elementary step MoCl₅* → MoCl₄* + Cl* on CO-covered Mo(110) with 5.3 preadsorbed CO per nm², in-plane cell area 1.12 nm² | rev-vdW-DF2 (remark: this method missed its lab check on clean surfaces' barriers; an adsorbed state may be short-lived; it may split as it lands) | Ea from the adsorbed reactant 0.16 eV
decomposition of adsorbed CHCHCCHCH to adsorbed CHCHCCH and adsorbed CH on the Ir(100) surface | optB88-vdW//rev-vdW-DF2 (remark: the same calculation in rev-vdW-DF2 missed its lab check) | Ea from the adsorbed reactant 1.44 eV
SiH₂I₂* dissociation to SiH₂I* + I* on the (112) face of Si-terminated tetragonal MoSi₂ carrying 1.8 C₆H₆ per nm², in-plane cell area 1.65 nm² | rev-vdW-DF2 (remark: this method missed its lab check on clean surfaces' barriers) | Ea from the adsorbed reactant 0.33 eV | transition-state energy relative to the gas-phase reactant -0.37 eV
elementary step CF₃C(O)CHC(CF)O* → CF₂C(O)CHC(CF)O* + F* on the Al/Cu-terminated η2-CuAl(001) surface, with cell axes ordered b < c < a | optB88-vdW//rev-vdW-DF2 (remark: the same calculation in rev-vdW-DF2 missed its lab check) | Ea from the adsorbed reactant 0.21 eV
splitting of chemisorbed CHOH into adsorbed HCO and a hydrogen adatom on Al-terminated NiAl(100) | RPBE//rev-vdW-DF2 | Ea from the adsorbed reactant 0.48 eV
reaction Ru(Me-amd)2(CO)2* → Ru(CH3NC(CH3)NCH2)(Me-amd)(CO)2* + H* on Ru(0001) precovered with 4.4 C2H5 per nm², 1.59 nm² cell, Me-amd: N,N'-dimethylacetamidinate | RPBE//rev-vdW-DF2 (remark: the layer rearranges into a higher form than its reference, and a lower one may exist; the search may have missed a lower arrangement of the layer; the reactant is unbound in this method, so this means little) | Ea from the adsorbed reactant 0.50 eV
the reaction Rh(C2H4)2(acac)* → Rh(C2H4)2* + acac* on Rh(211) precovered with 11.2 H per nm², 1.78 nm² cell, acac: acetylacetonate | RPBE//rev-vdW-DF2 (remark: the reactant is unbound in this method, so this means little) | Ea from the adsorbed reactant 0.45 eV
PF* → F* + P* on Co/Si-terminated CoSi₂(110) | rev-vdW-DF2 (remark: this method missed its lab check) | Ea from the adsorbed reactant 0.35 eV
the reaction Al(CH3)2(Cp)* → Al(CH3)(Cp)* + CH3* on Al-terminated θ-CuAl2(001) | optB88-vdW//rev-vdW-DF2 (remark: the same calculation in rev-vdW-DF2 missed its lab check; an adsorbate's ring lies on the surface, and has nearly left its metal) | Ea from the adsorbed reactant 0.07 eV
splitting of chemisorbed CH₃CH into adsorbed CH₃C and a hydrogen adatom on Al-terminated Ni₂Al₃(101̄1) | rev-vdW-DF2 (remark: this method missed its lab check) | Ea from the adsorbed reactant 1.36 eV
reaction Al(N(CH3)2)3* → Al(N(CH3)2)2* + N(CH3)2* on Al-terminated RuAl(100) precovered with 1.9 (EtCp) per nm², in-plane cell area 1.61 nm² | RPBE//rev-vdW-DF2 (remark: the layer rearranges into a higher form than its reference, and a lower one may exist; the layer has a lower arrangement that the search missed; the search may have missed a lower arrangement of the layer; the reactant is unbound in this method, so this means little) | Ea from the adsorbed reactant 0.67 eV
the reaction cyclo[CH(CH3)CH2CH2CH2CH2]* → cyclo[C(CH3)CH2CH2CH2CH2]* + H* on Al-terminated D023-ZrAl3(110) | RPBE//rev-vdW-DF2 (remark: the reactant is unbound in this method, so this means little) | Ea from the adsorbed reactant 1.68 eV
SiHOCH₃* → SiOCH₃* + H* step on ZrSi₂(021) with Si termination and axes c < a < b | RPBE//rev-vdW-DF2 (remark: the barrier may be too low, as DFT didn't follow the whole path) | Ea from the adsorbed reactant 0.03 eV
reaction cyclo[C(CH3)CH2CH2CHCH]* → MeCpH* + H* on Si-terminated HfSi(210) (axes b < c < a), MeCpH: 1-methylcyclopentadiene | rev-vdW-DF2 (remark: this method missed its lab check) | Ea from the adsorbed reactant 0.54 eV